DFT results

Crystal	Symmetry	Case	Functional	Remark	Result
Ruddlesden–Popper Sr₃Ti₂O₇	I4/mmm, #139	point defect Co_Ti, substitution level 1/4	r²SCAN	-	net spin magnetic moment per cell 1 μB; largest on-site spin moment 0.718 μB
Ruddlesden-Popper Ba2SnO4	I4/mmm	Ir substituting for Sn, 1 in 5	GGA-PBEsol	-	net spin magnetic moment per cell 1 μB; largest on-site spin moment 0.485 μB
orthorhombic MgCd₂Zn₃Te₆	Pmm2, #25	neutral point defect V_Zn (site 2 of 3), 24-atom host supercell	r²SCAN	doubtful	net spin magnetic moment per cell 0.278 μB; largest on-site spin moment 0.073 μB
isoferroplatinum (FePt₃)	-	point defect Sc_Pt, substitution level 1/24	r²SCAN	not the ground state; doubtful	net spin magnetic moment per cell 36.68 μB
trigonal ordered AlP₀.₂₅As₀.₇₅	P3m1, #156	point defect Si_As (site 2 of 3), substitution level 1/12	r²SCAN	doubtful: the moment doesn't fit the electron count, so bands are partly filled on this k-mesh	net spin magnetic moment per cell 0.556 μB; largest on-site spin moment 0.130 μB
hexagonal BaNiO₃	P6₃mc, #186	point defect Ta_Ni, substitution level 1/6	SOGGA	-	net spin magnetic moment per cell 1.001 μB; largest on-site spin moment 0.600 μB
monoclinic Sb₃O₄Cl	P2/c, #13	neutral point defect V_Cl, 32-atom host supercell	TASK	-	net spin magnetic moment per cell 1.004 μB
tetragonal ThNAt	P4/nmm, #129	neutral point defect Hᵢ, 24-atom host supercell	r2SCAN+D3(BJ)	-	net spin magnetic moment per cell 1 μB